Within optB88-vdW, MnHfAs2 [P-3m1] is found to have a N(E) within ~0.4 eV of EF of 0.508 states/eV per atom, a near-EF spin polarization of -15.73 % and a largest on-site spin moment of 3.175 Bohr magnetons.

Within vdW-DF-cx, neutral V_Pt (site 1 of 4) in Mg2Pt9Sn [P4/mmm] (calculated in a cell of 24 atoms) is found to have a N(E) within ~0.4 eV of EF of 0.706 states/eV per atom.

Cu_Pb (site 2 of 2) in trilead tetraoxide (Pb3O4) [Pbam] (on 1 of 12 sublattice sites) was studied in DFT (PBEsol), where its substitutional energy equals 1.8 eV.

Within WC, a neutral At-on-Sr antisite in Sr2PAt [R-3m] (28-atom cell, from the pure elements) (remark: doubtful: it includes the strain energy of another functional's geometry) is found to have a formation enthalpy of 3.5 eV.

Al substituting for Ga (site 1 of 3) in La2Pd3InGa4 [C222] (1 in 12) was studied in DFT (PBEsol), where its N(E) within ~0.4 eV of EF equals 0.593 states/eV per atom.

the half-Heusler TiNiSb (110) surface (8.3 Å thick film) was studied in r2SCAN meta-GGA, where its nearest-neighbor distance averaged over all atoms equals 2.482 Å, its distance between the top and bottom atomic planes of the slab equals 6.658 Å and its separation of the closest pair of atoms equals 2.377 Å.

Ta_Ti in ordered Hf0.2Ti0.8C [I4/m] (on 1 of 12 sublattice sites) was studied in r2SCAN-L, where its N(E) within ~0.4 eV of EF equals 0.171 states/eV per atom.

W2Mo5C7 [P-6m2] was studied in HSE12s, where its incompressibility equals 414 GPa.

ordered Mg0.2Cd0.8Te [R3m] was studied in r2SCAN meta-GGA, where its average electron effective mass equals 0.11 m_e.

the Ta4Mo3 (100) surface [C2/m] (10.1 Å thick film) was studied in DFT (PBEsol), where its N(E) within ~0.2 eV of EF equals 0.855 states/eV per atom.

Within TPSS, Mg7TiH16 [Fm-3m] is found to have a N(E) within ~0.4 eV of EF of 0.091 states/eV per atom and a largest on-site spin moment of 1.118 Bohr magnetons.

the TiPt (001) surface [Pnma] (5.4 Å thick film) was studied in PET-OMAD-S (machine-learned potential), where its specific surface energy equals 2.0 J m⁻².

Within DFT (PBEsol), the IrRhCo2 (100) surface [I-4m2] (5.4 Å thick film) is found to have a work function Φ of 5.1 eV.

Within HISS, a substitutional vanadium impurity at the Sn site in stannite-type Cu2HgSnSe4 (on 1 of 5 sublattice sites) is found to have a calculated largest energy gap near the Fermi level of 0.758 eV, a calculated energy gap between occupied and unoccupied states of 0.758 eV, a total magnetization of the cell of 1 Bohr magnetons and a largest on-site spin moment of 1.551 Bohr magnetons. Experiment gives undoped Cu2HgSnSe4 (tetragonal, I-42m) a band gap of 0.17 eV.

Within PET-OMat-S (machine-learned potential), CoAl3 [P63/mmc] is found to have a G_VRH of 54.30 GPa, a VRH-averaged elastic modulus E of 142.2 GPa, an elastic tensor component C11 of 207.7 GPa, an elastic tensor component C12 of 134.0 GPa, an elastic tensor component C13 of 48.86 GPa and an elastic tensor component C33 of 242.1 GPa.

the TiTe4 (110) surface [P4/mcc] (9.1 Å thick film) was studied in HSE06 hybrid DFT, where its ionization energy equals 4.9 eV.

Within r2SCAN meta-GGA, Cu substituting for Ag (next to 2 Ag and 10 Au) in Au13Ag3 [Amm2] (1 in 6) is found to have a substitutional energy of 0.3 eV.

Within HSE06 hybrid DFT, the In3Al2P3As2 (100) surface [Imm2] (8.2 Å thick film) is found to have an ionization energy of 5.6 eV.

Pd6Pt2In [Immm] was studied in r2SCAN meta-GGA, where its N(E) within ~0.4 eV of EF equals 0.999 states/eV per atom, its G_VRH equals 53.13 GPa, its VRH-averaged elastic modulus E equals 146.0 GPa, its mixing enthalpy with respect to I4/mmm Pt8In and I4/mmm Pd8In equals -17.78 meV/atom, its Hill-averaged Poisson ratio equals 0.374 and its polycrystalline longitudinal elastic wave velocity vl equals 4.387 km s⁻¹.

the VCoNi2Si5 (100) surface [Imm2] (7.6 Å thick film) was studied in r2SCAN meta-GGA, where its specific surface energy equals 1.8 J m⁻².

HoMn2Si2 [I4/mmm] was studied in HSE06 hybrid DFT, where its N(E) within ~0.4 eV of EF equals 0.256 states/eV per atom, its near-EF spin polarization equals -27.46 % and its largest on-site spin moment equals 3.983 Bohr magnetons.

Within HISS, ordered MnAl2.5Ga0.5 [Cmmm] (remark: doubtful) is found to have a mixing enthalpy with respect to I4/mmm MnAl3 and I4/mmm MnGa3 of -0.633 meV/atom.

Within SCAN+rVV10, Ba4ZnAl [P4/mmm] is found to have a N(E) within ~0.4 eV of EF of 0.892 states/eV per atom.

Ti7Rh [Immm] was studied in PET-OMAD-S (machine-learned potential), where its E_f equals -0.2 eV/atom.

Cu_Ti in BeTi [Pm-3m] (on 1 of 32 sublattice sites) was studied in r2SCAN+rVV10 (remark: doubtful), where its total magnetization of the cell equals 0.973 Bohr magnetons and its largest on-site spin moment equals 0.127 Bohr magnetons.

TiVIn [I4mm] was studied in AM05, where its net magnetization equals 0.3 μB per atom.

stannic sulfide (SnS2) [Fd-3m] was studied in HSE06 hybrid DFT, where its volume equals 24 Å3/atom.

Within r2SCAN+SOC, neutral B_i in HfV2P [Cmcm] (24-atom host supercell, chemical potentials taken from the elemental phases) (remark: doubtful: it includes the strain energy of another functional's geometry) is found to have a formation enthalpy of -0.2 eV.

Within r2SCAN+rVV10, Si_N in VNCl4 [P-1] (on 1 of 6 sublattice sites) is found to have a total magnetization of the cell of 3 Bohr magnetons.

the Fe2Pd7 (010) surface [Fmmm] (11.3 Å thick film) was studied in optPBE-vdW (remark: doubtful: it includes the strain energy of another functional's geometry), where its specific surface energy equals 1.5 J m⁻².

Neutral H_i in In5Al2PAs6 [Imm2] (calculated in a cell of 28 atoms) was studied in r2SCAN+rVV10 (remark: doubtful: the moment doesn't fit the electron count, so bands are partly filled on this k-mesh), where its total magnetization of the cell equals 0.661 Bohr magnetons and its largest on-site spin moment equals 0.037 Bohr magnetons.

HfZrS2Te2 [C2/m] was studied in r2SCAN+D3(BJ) (remark: doubtful: a label or description may not fit the structure that was computed), where its cell length a equals 6.564 Å.